Crystal; Case; Theory; Remark; Result
lone W ad-atom on Rh(110); -; r²SCAN+rVV10; "this method missed its lab check on barriers; the adatom is metastable, as it's lower once it enters or rearranges the surface; the slab's magnetism may be an artefact"; "activation energy for adatom hopping in the second easiest direction 2.231 eV; adatom–substrate atom exchange barrier 0.382 eV"
clean β-Si3N4(0001) slab; "C atom (in CH3; bonded to 3 H, and to Si of the surface) of reacted SiHMe3 (split into C2H7Si (on N and Si) and CH3 (on Si)), coverage 0.67 per nm²"; HSE06 ΔSCF on r²SCAN+rVV10 geometries; "not checked against measurements; the surface is metastable, as it has a lower form; other products may be lower"; core-level C 1s binding-energy shift (relative to C bonded to 3 H and Si in gaseous SiHMe3) -0.69 eV
amorphous In-Ga-O with In:Ga = 1:5; "Ga atom (bonded to 5 O; 2.40 Å from the defect) at interstitial H (charge +1; as a hydroxyl; nearest metals Ga at 2.4 Å, Ga at 2.5 Å, Ga at 2.7 Å, Ga at 2.7 Å and In at 3.5 Å)"; LAK on r²SCAN geometries; "such values missed their lab check; a learned potential made the glass; includes a lasting rearrangement of the glass"; C_Q(⁷¹Ga) -15.3 MHz
4H-silicon carbide; vanadium substituting for silicon complexed with a carbon vacancy, 4H polytype, charge -2, spin 1/2, on the hexagonal site of C and the quasi-cubic site of Si, about Cs symmetry, nucleus: V with 3 C at 2.12 to 2.26 Å and 3 Si at 2.49 to 2.59 Å, part of the defect and with the most spin; r²SCAN on HSE06 geometries; not checked against measurements; eQV_zz/h (⁵¹V) 6.15 MHz